Computed values

Crystal; Method; Remark; Energy change for attachment to the step from the lower terrace, relative to the terrace site [eV]
a single Ir adatom at an A step (with a square microfacet), with Al in every second site of its edge, of Ir(111); RPBE; "the adatom is metastable, as it's lower once it enters or rearranges the surface; the added element's arrangement is assumed"; -1.517
single Cu adatom at an Mg-substituted A-type step of Cu(111), with every second edge atom replaced by Mg; RPBE; "the adatom is metastable, as it's lower once it enters or rearranges the surface; the added element's arrangement is assumed"; -0.467
lone Ru adatom at an A step (square microfacet) of Ru(0001), with Zn at every third step-edge site; RPBE; "the adatom is metastable, as it's lower once it enters or rearranges the surface; the added element's arrangement is assumed"; -0.954